[r²SCAN molecular dynamics] initially adsorbate-free W(110) slab with Cl added at an areal density of 7.1 nm⁻², recoil ejection of WCl from the surface, kick along the outward normal to the group WCl as a whole with ligands that it shared with its neighbours, which has 10 W-W, 1 W-Cl and 2 Cl-W bonds to the surface and whose W lies 1.93 Å below the highest atom, 0.85 nm² cell at 0 K, one trajectory after a recoil of 12.68 eV: normal component of the WCl kinetic energy after 176.33 fs = 1.07 eV, normal component of the WCl kinetic energy after 241.58 fs = 0.48 eV, normal component of the WCl kinetic energy after 330.89 fs = 0.27 eV